compound & symmetry & theory & remark & E − E_bcc [meV/atom] \\
\hline
Ta & Fm-3m & SevenNet-0 (machine-learned potential) & - & 52.70 \\
hcp K & P63/mmc & SevenNet-l3i5 (machine-learned potential) & - & -4.72 \\
hcp Nb & P63/mmc & r2SCAN & doubtful: it includes the strain energy of another functional's geometry & 310.6 \\